Calculated properties

Q: What does ωB97X-D3(BJ) give for the transition state for the gas-phase protolysis reaction NbF5 + HCl → NbClF4 + HF (singlet path)?
A: The magnitude of the imaginary wavenumber is 638 cm^-1 and the Σq_Hirshfeld (atoms of reactant 1) is -0.01 e.